Calculated properties

GGA-PBEsol gives lead as a solute on the (110) face of cubic Mo (Im-3m) (substitutional Pb on a top-layer Mo site at the step foot of unreconstructed vicinal (5 4 -1), 11.5 Å wide terraces, one Pb every 8.1 Å along the [1-11] step direction) (remark: the guest largely left this site as it relaxed) a vertical distance above the unrelaxed step edge of -0.82 Å, a signed horizontal distance from the ideal, unrelaxed step edge (downhill positive) of 2.04 Å and a shortest Pb-Mo interatomic distance of 2.75 Å.
PBE0-D4//rev-vdW-DF2 gives solid Sc(C12H19N2)3 (C12H19N2 has SMILES CC(C)N=C(C#CC1CC1)[N-]C(C)C) (molecular crystal, SG P-1, 2 f.u./primitive cell, hypothetical packing from the Ho analog, disordered structure modeled as ordered) (remark: the same calculation in rev-vdW-DF2 missed its lab check on differences between like compounds) an electronic sublimation energy (no vibrational corrections) of 158.7 kJ/mol, a heat of sublimation at 298 K (approximated as static energy − 2RT) of 153.8 kJ/mol and a D4 dispersion contribution to the static sublimation energy of 205.3 kJ/mol.